Computed values

InAlP2 [#115], O interstitial by DFT-r2SCAN -> distance from the O atom to its nearest neighbour, P (charge 0) 1.61 Å, distance from the O atom to its nearest neighbour, Al (charge -2) 1.83 Å